DFT results

Calculations on Al2TeSe in R3m with PBE+D3(BJ) yield an elastic modulus C13 of 10.81 GPa, an elastic modulus C33 of 33.52 GPa, an elastic modulus C44 of 9.17 GPa and a ν_H of 0.249.
With PBE, we obtain for manganese cobalt nitride (Mn2Co2N) in #65 a D(E) averaged from about 0.2 eV below to about 0.2 eV above E_F of 0.697 states/eV per atom, a near-E_F spin polarization of 38.23 % and a largest single-site spin moment (m_max) of 2.399 μ_B.
With r2SCAN, we obtain for beta-Ti3Au in #223 an enthalpy of formation of -0.40 eV/atom.
Calculations on hafnium cobalt silicide (HfCoSi) in #216 (-2.25% biaxial strain in (110), no Poisson relaxation) with LDA yield a net spin moment of 0.14 Bohr magnetons per atom.